Computed values

1. (100) orthorhombic TaGaO4 surface [No. 33], 8.4 Å film: r2SCAN meta-GGA surface energy 1.23 J/m²
2. tetragonal ZnMgSi2P4 [No. 82], tin replacing phosphorus (Sn_P), 1 in 16: r2SCAN meta-GGA net spin moment of the cell 1 μB, largest spin moment on one atom 0.200 μB